{"compound": "O diffusion along the coincidence interface of Cu(111) with Al-terminated wurtzite AlN(0001)", "system": "lattices matched 13:9 by surface cells, in-plane rotation 13.9°, AlN lattice strained to fit by -2.2% and -2.2%", "method": "RPBE", "remark": "the same calculation in r2SCAN missed its lab check; an idealized interface", "activation energy for diffusion along [-101] (including any defect formation energy) [eV]": 0.65, "activation energy for diffusion along [1-21] (including any defect formation energy) [eV]": 0.65, "activation energy in the easiest direction minus the bulk value [eV]": 0.19, "Ea,gb(min) − Ea,bulk + ΔE_seg [eV]": -2.38}
{"compound": "Re diffusion along the Σ5 (210)[001] symmetric tilt grain boundary in fcc Rh", "method": "r²SCAN", "remark": "this method missed its lab check", "activation energy for diffusion along [001] (including any defect formation energy) [eV]": 2.25, "activation energy for diffusion along [1-20] (including any defect formation energy) [eV]": 2.63}
{"compound": "hydrogen diffusion along the CSL heterointerface of Mo(110) and Ti-terminated TiN(111)", "system": "lattices matched 14:13 by surface cells, in-plane rotation 0.8°, TiN lattice strained to fit by 0.2% and -2.7%", "method": "r²SCAN", "remark": "this method missed its lab check; an idealized interface", "activation energy for diffusion along [-111] (including any defect formation energy) [eV]": 0.64, "activation energy for diffusion along [1-12] (including any defect formation energy) [eV]": 0.64, "activation energy in the easiest direction minus the bulk value [eV]": 0.47, "Ea,gb(min) − Ea,bulk + ΔE_seg [eV]": -0.58}
{"compound": "Si diffusion along the Σ17 (530)[001] symmetric tilt grain boundary in bcc W", "method": "r²SCAN", "remark": "this method missed its lab check", "activation energy for diffusion along [001] (including any defect formation energy) [eV]": 2.19, "activation energy for diffusion along [3-50] (including any defect formation energy) [eV]": 3.29}
{"compound": "N diffusion along the Σ5 (210)[001] symmetric tilt grain boundary in bcc Mo", "method": "r²SCAN", "remark": "this method missed its lab check", "activation energy for diffusion along [1-20] (including any defect formation energy) [eV]": 1.75}
{"compound": "C diffusion along the coincidence interface of Ru(0001) with Ta-terminated WC-type TaN(0001)", "system": "lattices matched 16:13 by surface cells, in-plane rotation 13.9°, TaN lattice strained to fit by 2.2% and 2.2%", "method": "r²SCAN", "remark": "this method missed its lab check; an idealized interface; metastable, as the host can rebuild around the defect", "activation energy for diffusion along [2-1-10] (including any defect formation energy) [eV]": 2.88, "activation energy for diffusion along [01-10] (including any defect formation energy) [eV]": 2.88, "activation energy in the easiest direction minus the bulk value [eV]": 1.42, "Ea,gb(min) − Ea,bulk + ΔE_seg [eV]": -0.93}
{"compound": "Co diffusion along the Σ7 (21-30)[0001] symmetric tilt grain boundary in hcp Ru", "method": "RPBE", "remark": "the same calculation in r2SCAN missed its lab check", "activation energy for diffusion along [4-510] (including any defect formation energy) [eV]": 3.44}
{"compound": "transgranular (lattice) diffusion of As in fcc Ir", "method": "r²SCAN", "remark": "this method missed its lab check", "diffusion activation energy Q, including any defect formation [eV]": 2.98}
{"compound": "grain boundary diffusion of H along the Σ3(111)[1-10] symmetric tilt boundary of fcc Cu", "method": "r²SCAN", "remark": "this method missed its lab check", "activation energy for diffusion along [1-10] (including any defect formation energy) [eV]": 0.36, "activation energy for diffusion along [11-2] (including any defect formation energy) [eV]": 0.36, "activation energy in the easiest direction minus the bulk value [eV]": 0.00, "Ea,gb(min) − Ea,bulk + ΔE_seg [eV]": 0.00}
{"compound": "O diffusion along the coincidence interface of Cu(111) with O-terminated α-quartz SiO2(0001)", "system": "matched at 4:1 surface cells, rotated by 0°, SiO2 strained by 2.8% and 2.8%", "method": "r²SCAN", "remark": "this method missed its lab check; an idealized interface", "activation energy for diffusion along [-101] (including any defect formation energy) [eV]": 1.04}
{"compound": "Au atom migration along the coincidence-matched Rh(111)/TiN(111) heterointerface with Ti-terminated TiN", "system": "lattices matched 16:13 by surface cells, in-plane rotation 13.9°, TiN lattice strained to fit by -0.4% and -0.4%", "method": "PBEsol", "remark": "the same calculation in r2SCAN missed its lab check; an idealized interface; metastable, as the host can rebuild around the defect", "activation energy for diffusion along [-101] (including any defect formation energy) [eV]": 3.40, "activation energy for diffusion along [1-21] (including any defect formation energy) [eV]": 3.40, "activation energy in the easiest direction minus the bulk value [eV]": -0.40, "Ea,gb(min) − Ea,bulk + ΔE_seg [eV]": -0.68}
{"compound": "O diffusion along the coincidence interface of Ir(111) with two sheets of graphene", "system": "13:16 coincidence cell, 13.9° rotation, graphene strained -0.5% and -0.5%", "method": "RPBE+D4", "remark": "the same calculation in r2SCAN missed its lab check; an idealized interface", "activation energy for diffusion along [-101] (including any defect formation energy) [eV]": 0.76, "activation energy for diffusion along [1-21] (including any defect formation energy) [eV]": 0.76, "activation energy in the easiest direction minus the bulk value [eV]": -1.66, "Ea,gb(min) − Ea,bulk + ΔE_seg [eV]": -6.00}
{"compound": "P diffusion along the coincidence interface of Rh(111) with β-Si3N4(0001)", "system": "matched at 25:3 surface cells, rotated by 30°, Si3N4 strained by 2% and 2%", "method": "RPBE", "remark": "the same calculation in r2SCAN missed its lab check; an idealized interface", "activation energy for diffusion along [-101] (including any defect formation energy) [eV]": 1.80, "activation energy for diffusion along [1-21] (including any defect formation energy) [eV]": 1.80, "activation energy in the easiest direction minus the bulk value [eV]": -0.10, "Ea,gb(min) − Ea,bulk + ΔE_seg [eV]": -1.85}
{"compound": "interphase-boundary diffusion of In along coincidence-matched Ir(111)/O-terminated α-quartz SiO2(0001)", "system": "lattices matched 13:4 by surface cells, in-plane rotation 13.9°, SiO2 lattice strained to fit by -0.4% and -0.4%", "method": "PBEsol", "remark": "the same calculation in r2SCAN missed its lab check; an idealized interface; metastable, as the host can rebuild around the defect; may depend on the cell's width", "activation energy for diffusion along [-101] (including any defect formation energy) [eV]": 1.89, "activation energy for diffusion along [1-21] (including any defect formation energy) [eV]": 1.89, "activation energy in the easiest direction minus the bulk value [eV]": -2.39, "Ea,gb(min) − Ea,bulk + ΔE_seg [eV]": -4.46}
{"compound": "N diffusion along the coincidence interface of Ru(0001) with N-terminated TiN(111)", "system": "lattices matched 16:13 by surface cells, in-plane rotation 13.9°, TiN lattice strained to fit by 0.3% and 0.3%", "method": "PBEsol", "remark": "the same calculation in r2SCAN missed its lab check; an idealized interface; some host atoms leave their sites in the lowest form", "activation energy for diffusion along [2-1-10] (including any defect formation energy) [eV]": 1.80, "activation energy for diffusion along [01-10] (including any defect formation energy) [eV]": 1.80, "activation energy in the easiest direction minus the bulk value [eV]": 0.74, "Ea,gb(min) − Ea,bulk + ΔE_seg [eV]": -0.21}
{"compound": "interphase-boundary diffusion of Sc along coincidence-matched Rh(111)/O-terminated α-quartz SiO2(0001)", "system": "lattices matched 13:4 by surface cells, in-plane rotation 13.9°, SiO2 lattice strained to fit by -1.5% and -1.5%", "method": "r²SCAN", "remark": "this method missed its lab check; an idealized interface; metastable, as the host can rebuild around the defect", "activation energy for diffusion along [-101] (including any defect formation energy) [eV]": 1.72, "activation energy for diffusion along [1-21] (including any defect formation energy) [eV]": 1.72, "activation energy in the easiest direction minus the bulk value [eV]": -1.79, "Ea,gb(min) − Ea,bulk + ΔE_seg [eV]": -4.87}
{"compound": "Cu diffusion along the coincidence interface of Ir(111) with N-terminated TiN(111)", "system": "matched at 16:13 surface cells, rotated by 13.9°, TiN strained by 0.8% and 0.8%", "method": "RPBE", "remark": "the same calculation in r2SCAN missed its lab check; an idealized interface", "activation energy for diffusion along [-101] (including any defect formation energy) [eV]": 1.58, "activation energy for diffusion along [1-21] (including any defect formation energy) [eV]": 1.58, "activation energy in the easiest direction minus the bulk value [eV]": -2.23, "Ea,gb(min) − Ea,bulk + ΔE_seg [eV]": -2.98}
{"compound": "W self-diffusion along the coherent interface of W(001) with TiN(001)", "system": "lattices matched 1:1 by surface cells, in-plane rotation 0°, TiN lattice strained to fit by 5.9% and 5.9%", "method": "r²SCAN", "remark": "this method missed its lab check; an idealized interface", "activation energy for diffusion along [010] (including any defect formation energy) [eV]": 5.66, "activation energy for diffusion along [-100] (including any defect formation energy) [eV]": 5.66, "activation energy in the easiest direction minus the bulk value [eV]": 0.18}
{"compound": "Cl diffusion along the coincidence interface of Cu(111) with bcc Ta(110)", "system": "14:10 coincidence cell, rotation angle 10.2°, Ta strained by 3.1% and -2.7%", "method": "r²SCAN", "remark": "this method missed its lab check; an idealized interface", "activation energy for diffusion along [-101] (including any defect formation energy) [eV]": 2.20, "activation energy for diffusion along [1-21] (including any defect formation energy) [eV]": 2.20, "activation energy in the easiest direction minus the bulk value [eV]": 0.76, "Ea,gb(min) − Ea,bulk + ΔE_seg [eV]": -0.67}
{"compound": "S diffusion along the coincidence interface of Ir(111) with Si-terminated 3C-SiC(111)", "system": "matched at 4:3 surface cells, rotated by 30°, SiC strained by 1.9% and 1.9%", "method": "r²SCAN", "remark": "this method missed its lab check; an idealized interface", "activation energy for diffusion along [-101] (including any defect formation energy) [eV]": 2.48, "activation energy for diffusion along [1-21] (including any defect formation energy) [eV]": 2.48, "activation energy in the easiest direction minus the bulk value [eV]": -0.23, "Ea,gb(min) − Ea,bulk + ΔE_seg [eV]": -1.46}
{"compound": "intergranular diffusion of Ti along the Σ5 (001) twist grain boundary of fcc Al", "method": "RPBE", "remark": "the same calculation in r2SCAN missed its lab check", "activation energy for diffusion along [-130] (including any defect formation energy) [eV]": 1.69}
{"compound": "grain boundary diffusion of O in bcc Nb along the Σ5(210)[001] symmetric tilt boundary", "method": "PBEsol", "remark": "the same calculation in r2SCAN missed its lab check", "activation energy for diffusion along [001] (including any defect formation energy) [eV]": 1.07, "activation energy for diffusion along [1-20] (including any defect formation energy) [eV]": 1.58, "activation energy in the easiest direction minus the bulk value [eV]": -0.01, "Ea,gb(min) − Ea,bulk + ΔE_seg [eV]": -0.49}